DFT results

DFT (r2SCAN) gives the Se_Br defect in hexagonal RbSn2AsBr2 (space group P-6m2) (1 out of 8) (remark: doubtful) a substitutional energy of 0.88 eV.
DFT-PBEsol gives the Zn_Ge defect in monoclinic Ti2SiGe (space group P2/m) (1 in every 6, with +1.5% equibiaxial strain parallel to (001) in the ordered crystal's frame) a substitutional energy of 0.37 eV.
DFT-PBEsol predicts that Sb substituting for Mg in MgCdTe2 (space group R3m) (under -2% of biaxial strain in the (0001) plane ({111} on the underlying cubic axes), 1 in 7) (remark: doubtful) has a substitutional energy of 3.32 eV.
MACE-MPA-0 (machine-learned potential) gives the Cr_V defect in trigonal HfVS4 (space group P-3m1) (1 out of 4) (remark: doubtful: it includes the strain energy of another functional's geometry) a substitutional energy of 0.65 eV.
SevenNet-0 (machine-learned potential) gives Br substituting for Se in CdHgSeTe (space group R3m) (1 in 7) a substitutional energy of -0.69 eV.
WC gives the Bi_Si defect (site 1 of 2) in tetragonal ZrSi5N8 (space group I-4) (1 out of 10) (remark: doubtful: it includes the strain energy of another functional's geometry) a substitutional energy of 5.31 eV.
PET-OMat-S (machine-learned potential) predicts that the Cu_Si defect (site 1 of 2) in monoclinic NbTi3Si2Ge2 (space group Pm) (1 out of 8) has a substitutional energy of 0.66 eV.
r²SCAN+rVV10 gives the Se_As defect in chalcopyrite ZnGeAs2 (space group I-42d) (1-in-16 doping, with +3% equibiaxial strain parallel to (001)) (remark: doubtful: it includes the strain energy of another functional's geometry) a substitutional energy of 0.31 eV.
MACE-MPA-0 (machine-learned potential) gives the Fe_Cu defect (site 1 of 5) in monoclinic Cu7Zn (space group P2/m) (1 out of 28) a substitutional energy of 0.71 eV.
vdW-DF predicts that the Ni_Cr defect in rhombohedral CrF3 (space group R-3c) (1 out of 8) (remark: doubtful: it includes the strain energy of another functional's geometry) has a substitutional energy of 3.92 eV.
DFT-PBE predicts that Ni substituting for Co in half-Heusler MnCoSb (space group F-43m) (1 in 8) has a substitutional energy of -0.32 eV.
MACE-MPA-0 (machine-learned potential) predicts that P substituting for Ge in Si2CGe (space group P3m1) (1 in 9) (remark: doubtful: it relaxed to a cell whose proportions differ from the given one's by over 8%) has a substitutional energy of -0.75 eV.
DFT-PBE gives the In_Al defect in D03-ordered Fe3Al (1 out of 8) a substitutional energy of 1.79 eV.
DFT-PBE gives Te substituting for Sb (site 2 of 5) in In2Ga4PSb5 (space group Pm) (1 in 10) a substitutional energy of -0.08 eV.
PET-OMat-S (machine-learned potential) predicts that Mg substituting for Ga in GaP (space group P3m1) (1 in 18) has a substitutional energy of 0.30 eV.
PBE+D3(BJ) gives the Bi_Zr defect in trigonal ZrPtS4 (space group P3m1) (1 out of 4) a substitutional energy of 4.88 eV.